{"formula": "polar orthorhombic (Pca21) HfO2", "case": "(111) film at -3% biaxial strain, uniform polarization reversal with oxygen crossing the cation planes, through Pbcm", "xc": "r2SCAN meta-GGA", "remark": "the same calculation in r2SCAN+rVV10 missed its lab check; real films switch at far lower fields", "homogeneous-switching coercive field from the path's steepest slope, forward [MV/cm]": 16.6, "intrinsic coercive field for backward switching, from the steepest slope of the energy path [MV/cm]": 16.6}
{"formula": "Al(Me-amd)(C2H5)* → Al(Me-amd)* + C2H5* on the Al/Ni-terminated NiAl(110) surface", "case": "Me-amd: N,N'-dimethylacetamidinate", "xc": "rev-vdW-DF2", "remark": "this method missed its lab check", "activation energy from the adsorbed reactant [eV]": 0.85}
{"formula": "Cu3Pt", "sg": "Pm-3m", "case": "antiphase domain boundary on (001), fault vector 1/2[110]", "xc": "PBEsol on r2SCAN geometries", "remark": "the same calculation in r2SCAN missed its lab check", "planar fault energy [mJ/m²]": -10.2}
{"formula": "bare Ru(0001) surface", "case": "reaction Ru(EtCp)(NC4H4) → C11H12NRu* + H* (by C-H scission; Ru(EtCp)(NC4H4) = (ethylcyclopentadienyl)(pyrrolyl)ruthenium) at a full inhibitor layer of acetylacetone (enol) (bound by Hacac → C5H7O2* + ½ H2; 2.5 per nm²), 1.57 nm² periodic slab model", "xc": "rev-vdW-DF2//r2SCAN+rVV10", "remark": "not checked against measurements; a spectator ligand has slipped on or left its metal; other bonds change too; the inhibitors move aside, over an unknown barrier", "reaction energy to the adsorbed products, relative to the separated reactants [eV]": 0.81}
{"formula": "two-atom system of uncharged Li and Mo in free space", "case": "projectile: Li, target: Mo at rest, energy: lab frame, scattering: classical, potential: repulsive part, state: lowest found", "xc": "scalar-relativistic r2SCAN", "remark": "not checked against measurements", "nuclear stopping cross section per target atom at a projectile energy of 107 eV [eV Å²]": 26.7, "nuclear stopping cross section per target atom at a projectile energy of 322 eV [eV Å²]": 41.4, "nuclear stopping cross section per target atom at a projectile energy of 1072 eV [eV Å²]": 59.5, "nuclear stopping cross section per target atom at a projectile energy of 3217 eV [eV Å²]": 67.4}
{"formula": "α-quartz silicon(IV) oxide", "sg": "P3221", "case": "As(Si)-Mg(Si) pair, charge 0, spin 1/2, about C1 symmetry, nucleus: O with 2 Si at 1.61 to 1.63 Å, 5.03 Å from the atom with the most spin", "xc": "r2SCAN on HSE06 geometries", "remark": "HSE06, which gave the structure, may spread the hole too far", "¹⁷O quadrupolar coupling constant C_Q [MHz]": -4.96, "spin density integrated over the atom's Voronoi cell [electrons]": 0.035}
{"formula": "adsorbed cobalt cluster of 6 atoms on clean distorted cubic TaN(100)", "case": "prior to any reaction with the substrate", "xc": "DFT (PBEsol)", "remark": "the same calculation in r2SCAN+rVV10 missed its lab check; the program warned about an electronic state; a soft, vacancy-free slab, unlike the real crystal; the flat form isn't level", "energy of the heaped or upright form less the flat-lying form [eV]": 0.01}
{"formula": "TiSi2 (titanium disilicide)", "sg": "Fddd", "case": "Co(Si) center, lattice parameters ordered a < b < c", "xc": "RPBE", "remark": "not checked against measurements; it's magnetic in only some functionals", "E_f − E_f,min for Co sites, Ti-rich limit bounded by zero native defect formation energy [eV]": 0.00, "E_f − E_f,min for Co sites, Si-rich limit bounded by zero native defect formation energy [eV]": 3.91, "formation energy relative to the most stable Co site, at the midpoint of the chemical potential range [eV]": 1.39}
{"formula": "interstitial Ru in amorphous HfAl2O5", "case": "defect charge +2, energetically preferred site of each cell, arithmetic mean over cells", "xc": "r2SCAN meta-GGA", "remark": "this method missed its lab check; a learned potential made the glass", "shortest Ru–X distance (X = any atom) [Å]": 2.06}
{"formula": "zinc blende SiGe", "case": "Sn(Ge)-F(i) pair, an ordered alloy, charge +1, atom: Si with 1 F at 1.68 Å and 3 Ge at 2.37 Å, 1.7 Å from the defect", "xc": "HSE06 ΔSCF on r2SCAN geometries", "remark": "such values missed their lab check; one k-point can split like atoms by about 0.3 eV; the frozen core may make Si's shifts 10 to 20% too large", "Si 2p core-level shift relative to the perfect crystal [eV]": 1.34}
{"formula": "4H-carborundum", "case": "B(C)-C(i) pair, 4H polytype, charge 0, spin 1/2, on the quasi-cubic site of C, about Cs symmetry, nucleus: C with 4 Si at 1.88 to 1.91 Å, 2.99 Å from the atom with the most spin", "xc": "PBEsol on HSE06 geometries", "remark": "this charge is never the stable one", "carbon-13 contact hyperfine coupling [MHz]": 14.4, "axial component b of the carbon-13 hyperfine tensor (A∥ = a + 2b) [MHz]": 0.84, "spin density integrated over the atom's Voronoi cell [electrons]": 0.010}
{"formula": "bare Mo(110) surface", "case": "bis(ethylcyclopentadienyl)ruthenium adsorbed on a full inhibitor layer of acetylacetone (enol) (bound by Hacac → C5H7O2* + ½ H2; 3.3 per nm²), less one molecule per cell,, in-plane cell area 1.54 nm², pressure of the gas 10 Pa", "xc": "transition-state theory on r2SCAN+rVV10", "remark": "not checked against measurements; with estimated vibrations", "log10(θ) at adsorption-desorption equilibrium for the intact molecule, 250 °C, reactions ignored": -7.0}